formula & case & theory & remark & enthalpy at 298 K relative to the separated reactants [kJ/mol] \\
\hline
product complex (PC) for the ligand exchange MoHCl$_4$(g) + AlH$_3$(g) → MoH$_2$Cl$_3$(g) + AlH$_2$Cl(g) & total electron spin 1/2 & ωB97M-V//ωB97X-D3(BJ) (ωB97X-V for some structures) & not checked against measurements & -263.6 \\
product complex of the gas-phase protolysis InCp + HCl → InCl + CpH & 2S+1 = 1 & PBE0-D3(BJ)//ωB97X-D3(BJ) & not checked against measurements & -61.7 \\
reactant adduct in the vapor-phase protolysis step BBr$_3$ + CH$_3$CH$_2$OH → BBr$_2$OCH$_2$CH$_3$ + HBr & 2S+1 = 1 & PW6B95-D3(BJ)//ωB97X-D3(BJ) & not checked against measurements & -56.0 \\
the product complex of the gas-phase abstraction Ru(C2H5)Cp(CO)2 + O → Ru(C2H4)Cp(CO)2 + OH & triplet & PW6B95-D3(BJ)//ωB97X-D3(BJ) & not checked against measurements & -146.4 \\
the reactant complex of the gas-phase ligand exchange Ru(acac)2(CO)2 + AlH3 → RuH(acac)(CO)2 + AlH2(acac) & singlet; acac: acetylacetonate & PBE0-D3(BJ)//ωB97X-D3(BJ) & not checked against measurements & -97.1 \\
product complex of the gas-phase protolysis RuOF4 + (CH3)2NNH2 → RuO(CH3N(CH3)NH)F3 + HF & 2S+1 = 1 & r2SCAN-D4//ωB97X-D3(BJ) & not checked against measurements & -137.3 \\
reactant complex of the gas-phase protolysis NiCp2 + PH3 → Ni(PH2)Cp + CpH & triplet electronic state & ωB97M-V//ωB97X-D3(BJ) & not checked against measurements & -5.0 \\
reactant complex of the gas-phase protolysis Si(CH3)3(N(CH3)2) + CH3C(O)OH → Si(CH3)3(OC(CH3)(O)) + HN(CH3)2 & 2S+1 = 1 & PW6B95-D3(BJ)//ωB97X-D3(BJ) & not checked against measurements & -40.4 \\
reactant complex of the gas-phase ligand exchange Ni(CH2CHCH2)Cp + Al(C2H5)3 → Ni(C2H5)Cp + Al(CH2CHCH2)(C2H5)2 & 2S+1 = 1 & r2SCAN-D4//ωB97X-D3(BJ) & not checked against measurements & -33.4 \\
reactant complex of the gas-phase ligand exchange Ti(N(CH3)2)2Cl2 + SiH3N(CH3)2 → Ti(N(CH3)2)3Cl + SiH3Cl & 2S+1 = 1 & PW6B95-D3(BJ)//ωB97X-D3(BJ) & not checked against measurements & -33.9 \\
intermediate of the gas-phase ligand exchange Ru(dmpd)2 + AlCl3 → Ru(dmpd)Cl + Al(dmpd)Cl2 & singlet, with both the old and the new bonds; dmpd: 2,4-dimethylpentadienyl & ωB97M-V//ωB97X-D3(BJ) & not checked against measurements & -67.9 \\
the reactant complex of the gas-phase protolysis Pt(MeCp)(CH3)(OH)2 + H2O → Pt(MeCp)(OH)3 + CH4 & singlet & ωB97M-V//ωB97X-D3(BJ) & not checked against measurements & -46.7 \\